DFT results

Crystal, Space group, Theory, Calculated energy band gap [eV]
orthorhombic Au₂S₃Si, Cmc2₁, HSE, 2.24
tetragonal Mg₄NbS₅, I4/m, AM05, 0.00